First-principles data

Within HSE06 hybrid DFT, a Bi<sub>Ge</sub> center in hexagonal Hf<sub>3</sub>Ti<sub>2</sub>Ge<sub>3</sub> (hafnium titanium germanide) (P6<sub>3</sub>/mcm, hexagonal) (sublattice concentration 1/12) is found to have a substitution energy of 1.91 eV.
Within HSE06 hybrid DFT, tetragonal VCuGa<sub>2</sub> intermetallic (P4/mmm, tetragonal) is found to have a N(E) within ~0.4 eV of E<sub>F</sub> of 0.227 states/eV per atom.